{"formula": "Ti(OiPr)4 adsorbed on fluorinated bixbyite Y2O3(111), with 3.1 bridging F per nm²", "case": "intact molecule, surface coverage 0.52 nm^-2", "xc": "r²SCAN+rVV10", "net Bader charge on the adsorbate [e]": -0.18, "vacuum level shift on adsorption [eV]": -0.54}
{"formula": "CH3* on CH2CHCH2-precovered Ir(111), 2.9 CH2CHCH2 nm⁻²", "case": "in-plane cell area 1.03 nm²", "xc": "rev-vdW-DF2", "net Bader charge on the adsorbate [e]": -0.17, "work function change on adsorption [eV]": 0.11, "highest harmonic wavenumber of the adsorbate [cm-1]": 3007}
{"formula": "CH3CHI on the dmpd-covered Ru(0001) surface (1.3 dmpd nm⁻²)", "case": "1.59 nm² cell, dmpd: 2,4-dimethylpentadienyl", "xc": "rev-vdW-DF2", "net Bader charge on the adsorbate [e]": -0.17, "work function change on adsorption [eV]": -0.15, "highest harmonic wavenumber of the adsorbate [cm-1]": 2957}
{"formula": "Ni-terminated δ-Ni2Si(100) (axes b < a < c) precovered with 2.9 CH2CHCH2 per nm² with adsorbed atomic Cl", "case": "in-plane cell area 1.05 nm²", "xc": "rev-vdW-DF2", "net Bader charge on the adsorbate [e]": -0.61, "work function change on adsorption [eV]": 0.15, "highest harmonic wavenumber of the adsorbate [cm-1]": 220}
{"formula": "SiHCl3 on silicon-terminated tetragonal MoSi2(112) with a pre-existing PF3 coverage of 4.0 per nm²", "case": "in-plane cell area 1.24 nm²", "xc": "rev-vdW-DF2", "remark": "an adsorbed state may be short-lived; the layer has a lower arrangement that the search missed; the search may have missed a lower arrangement of the layer", "net Bader charge on the adsorbate [e]": 0.01, "work function change on adsorption [eV]": 0.09, "highest harmonic wavenumber of the adsorbate [cm-1]": 2248}
{"formula": "Sn(NMe2)4 adsorbed on fluorinated rutile SnO2(110), with 4.7 terminal F and 4.7 bridging F per nm²", "case": "intact molecule, surface coverage 0.78 nm^-2", "xc": "r²SCAN+rVV10", "remark": "the gap nearly closes, so it's sensitive to the cell and method; at best metastable, as a reacted form is lower in r2SCAN+rVV10", "net Bader charge on the adsorbate [e]": 1.00, "vacuum level shift on adsorption [eV]": -3.29, "magnitude of the adsorbate's Hirshfeld spin moment [μB]": 0.97}
{"formula": "EtSH adsorbed on hydroxylated monoclinic ZrO2(001), with 7.5 bridging OH per nm²", "case": "coverage 0.93 per nm², intact", "xc": "r²SCAN+rVV10", "net Bader charge on the adsorbate [e]": 0.07, "vacuum level shift on adsorption [eV]": -0.62}
{"formula": "AlI3 on hfac-precovered (2.2 nm⁻²) Al-terminated θ-CuAl2(001)", "case": "1.83 nm² cell, hfac: hexafluoroacetylacetonate", "xc": "rev-vdW-DF2", "remark": "the surface itself rearranges; the layer rearranges into a higher form than its reference, and a lower one may exist; an adsorbed state may be short-lived; the layer has a lower arrangement that the search missed; the search may have missed a lower arrangement of the layer", "net Bader charge on the adsorbate [e]": 0.07, "work function change on adsorption [eV]": -0.02, "highest harmonic wavenumber of the adsorbate [cm-1]": 390}
{"formula": "Rh(acac)(CO)2 on Rh(111) at a precoverage of 11.4 Al per nm²", "case": "1.57 nm² cell, acac: acetylacetonate", "xc": "rev-vdW-DF2", "remark": "the surface itself rearranges; a bond is so stretched that an adsorbate may be little more than its pieces; it may split as it lands; the layer has a lower arrangement that the search missed; the search may have missed a lower arrangement of the layer", "net Bader charge on the adsorbate [e]": -3.62, "work function change on adsorption [eV]": -0.14, "highest harmonic wavenumber of the adsorbate [cm-1]": 3042}
{"formula": "OH adsorbed on Si-terminated PtSi(011) (axes b < a < c) precovered with 7.6 O per nm²", "case": "1.58 nm² cell", "xc": "rev-vdW-DF2", "remark": "the surface itself rearranges; the layer rearranges into a lower form than its reference; may include a further rebuilding of the surface", "net Bader charge on the adsorbate [e]": -0.78, "work function change on adsorption [eV]": 0.07, "highest harmonic wavenumber of the adsorbate [cm-1]": 3431}
{"formula": "CH3C(CH2)NH adsorbate on the Hf/N-terminated HfN(100) facet", "xc": "rev-vdW-DF2", "net Bader charge on the adsorbate [e]": -0.70, "work function change on adsorption (one adsorbate per 1.03 nm²) [eV]": -0.08, "highest harmonic wavenumber of the adsorbate [cm-1]": 3350}
{"formula": "OH adsorbed on Si-terminated HfSi(210) (axes b < c < a)", "xc": "rev-vdW-DF2", "net Bader charge on the adsorbate [e]": -0.61, "work function change on adsorption (one adsorbate per 1.07 nm²) [eV]": -0.10, "highest harmonic wavenumber of the adsorbate [cm-1]": 3806}